{"compound": "K2AgP", "space_group": "Cmcm", "method": "GGA-PBE", "formation energy [eV per atom]": -0.36}